{"compound": "orthorhombic Mo3WS2Se6", "space_group": "Pmm2, No. 25", "system": "Fe_Mo center (site 2 of 3), 1-in-6 replacement", "method": "LDA", "remark": "doubtful: it includes the strain energy of another functional's geometry", "substitutional energy [eV]": 2.61}
{"compound": "orthorhombic In2Mg5Sr", "space_group": "Immm, No. 71", "system": "Ge_In center, 1-in-6 replacement", "method": "HSE06", "remark": "doubtful: it includes the strain energy of another functional's geometry", "substitutional energy [eV]": -0.38}